| crystal | space group | case | theory | remark | result | experiment |
|---|---|---|---|---|---|---|
| tetragonal copper zinc tin selenide | #121 | (110) in-plane biaxial strain of -1% | LDA | - | E_strained − E_unstrained 1.747 meV/atom; average of the two in-plane principal stresses (tension taken as positive) -1.206 GPa | - |
| La2Pt2Mg | Immm | - | r2SCAN | - | theoretical band gap 0.00 eV | - |
| orthorhombic Fe1 Hf1 Nb1 | #74 | - | PET-OMat-S (machine-learned potential) | - | Voigt–Reuss–Hill shear modulus 58.37 GPa; modulus of elasticity (Hill average) 157.2 GPa; Poisson's ratio (Voigt–Reuss–Hill average) 0.347; polycrystalline longitudinal sound velocity 4.819 km s⁻¹; speed of sound (shear waves, polycrystal) 2.334 km s⁻¹; Debye temperature from elastic constants 304.3 K | - |
| trigonal Br6 Rb1 Sn1 Y1 | #149 | - | MACE-MPA-0 (machine-learned potential) | - | elastic stiffness c44 5.41 GPa; Poisson's ratio (Voigt–Reuss–Hill average) 0.308; polycrystalline longitudinal sound velocity 2.248 km s⁻¹; speed of sound (shear waves, polycrystal) 1.185 km s⁻¹; Debye temperature from elastic constants 112.4 K | - |
| tetragonal Ir1 Pt1 | #123 | - | r2SCAN | - | density of electronic states g(E) within roughly 0.2 eV on either side of the Fermi level 1.352 states/eV per atom; direction-averaged Drude plasma frequency 8.811 eV; in-plane Drude plasma frequency 8.601 eV; Drude plasma energy ħω_p along the c axis 9.216 eV; direction-averaged ρλ 3.938 10⁻¹⁶ Ω m²; ρλ perpendicular to the c-axis 4.179 10⁻¹⁶ Ω m² | - |
| orthorhombic lanthanum aluminum oxide | #74 | - | HSE06 | - | theoretical direct band gap 5.282 eV | LaAlO3 (perovskite, R-3c): band gap 5.6 eV |
| orthorhombic calcium indium oxide | #63 | +1.5% (100) biaxial strain, out-of-plane dimension fixed | r2SCAN | - | E_strained − E_unstrained 6.480 meV/atom; average of the two in-plane principal stresses (tension taken as positive) 5.292 GPa | - |
| Zr3RuAl3Sn2 | P-62m | - | PBEsol | - | E_f -0.54 eV per atom | - |
| orthorhombic As2 S1 Sc3 | #71 | under 15 GPa | r2SCAN+D3(BJ) | - | density of electronic states g(E) within roughly 0.2 eV on either side of the Fermi level 0.247 states/eV per atom | - |
| monoclinic Au4 Cs1 I2 Rb5 | #5 | - | HSE06 | - | mean separation ⟨d⟩ between cesium and its 6 closest neighbors 3.734 Å; mean separation ⟨d⟩ between rubidium and its 6 closest neighbors 3.643 Å | - |
| NaCaP | P-62m | - | optB88-vdW | - | electron band mass 0.27 m_e | - |
| orthorhombic I5 Na2 Rb3 | #71 | - | HSE06 | - | theoretical band gap 4.34 eV | - |
| Zr3N2S | P63/mmc | - | PBEsol | without LO-TO splitting | highest optical phonon frequency at Γ 511 1/cm | - |
| rhombohedral Nb3 Ta2 Ti1 | #166 | keeping the Ta₂Nb₃V lattice | PBEsol+DMFT | - | largest long-lived d-shell local moment in the paramagnetic state 0.139 μB; max. instantaneous d moment 1.731 μB; ratio of the quasiparticle effective mass to the band mass 1.074 | - |
| rhombohedral S1 Se1 Sr2 | #166 | - | r2SCAN | - | E_f -2.42 eV per atom | - |
| tetragonal O4 Pt1 Zr1 | #109 | - | SevenNet-l3i5 (machine-learned potential) | - | bulk modulus K 208 GPa | - |
| cubic Cd1 Ir1 Pb1 Rh1 | #216 | - | PBEsol | - | atomic volume 17.1 Å³/atom | - |
| MgSO4 | I41/amd | - | r2SCAN | - | wavenumber of the lowest-lying optical phonon at the Brillouin zone centre (negative if imaginary) 109.5 1/cm; average κL at 300 K 4.004 W/mK; lattice contribution to the thermal conductivity normal to the c axis at 300 K 3.932 W/mK; lattice thermal conductivity κL along c at 300 K 4.149 W/mK; average lattice thermal conductivity of the isotopically pure crystal at 300 K 4.042 W/mK | - |
| monoclinic Ag1 Nb3 O8 | #15 | - | r2SCAN+D3(BJ) | - | theoretical direct band gap 2.100 eV | - |
| orthorhombic Ga2 La1 Y1 | #38 | - | PBEsol | - | room-temperature resistivity 82.9 μΩ·cm | - |
| rhombohedral Ag1 F6 Na1 | #148 | uniaxial ε_[1-100] = +2%, ε⊥ = 0 | evGW@r2SCAN | - | theoretical band gap 6.84 eV | - |
| tetragonal Cd2 S1 Te1 | #122 | - | optPBE-vdW | - | atomic volume 31.1 Å³/atom | - |
| rhombohedral Mg4 O5 S3 | #146 | - | r2SCAN+D3(BJ)-ATM | - | hole effective mass (harmonic mean over directions) 1.949 m_e; highest phonon frequency at q = 0 for the cell used in the calculation 771.1 1/cm; MgO₂–MgS₂ mixing energy (Pa-3 endmembers as reference) 43.57 meV/atom | - |
| monoclinic Br5 Na3 Tl2 | #12 | - | HSEsol | - | hole effective mass (harmonic mean over directions) 0.889 m_e | - |
| orthorhombic iodine chloride | #63 | - | rVV10 | doubtful: it relaxed to a cell whose proportions differ from the given one's by over 8%; without LO-TO splitting | highest optical phonon frequency at Γ 236 1/cm | - |
| tetragonal Cl1 K2 O1 Rb1 | #127 | - | r2SCAN | - | hole effective mass (harmonic mean over directions) 1.244 m_e; median of the energy distribution of optical transitions 9.212 eV | - |
| AgCuAl6 | P4/mmm | - | PBEsol | - | density of electronic states g(E) within roughly 0.2 eV on either side of the Fermi level 0.357 states/eV per atom | - |
| monoclinic Br1 Cl2 O1 Sb1 | #12 | - | PET-OMAD-S+D3(BJ) (machine-learned potential) | - | atomic volume 22.6 Å³/atom | - |
| trigonal Hf1 S4 Sn1 | #164 | +1.5% (0001) biaxial strain, out-of-plane dimension fixed | vdW-DF-cx | - | E_strained − E_unstrained 5.044 meV/atom; average of the two in-plane principal stresses (tension taken as positive) 2.354 GPa | - |
| hexagonal Cu2 Sb1 Te1 | #187 | - | MACE-MPA-0 (machine-learned potential) | - | atomic volume 20.6 Å³/atom | - |
| rhombohedral Be1 Cd2 Te4 Zn1 | #160 | - | PBEsol | - | theoretical band gap 1.03 eV | - |
| orthorhombic Ge3 Si1 V1 W1 | #38 | - | PET-OMat-S (machine-learned potential) | - | atomic volume 14.7 Å³/atom | - |